Simulation summary

| compound | symmetry | theory | wavenumber of the lowest-lying optical phonon at the Brillouin zone centre (negative if imaginary) [1/cm] |
|---|---|---|---|
| Mg-Sc-Pd compound Mg2Sc2Pd | I4/mmm | DFT (PBEsol) | 99.71 |
| ordered In0.125Ga0.375Al0.5P | R3m | MACE-MPA-0 (machine-learned potential) | 37.67 |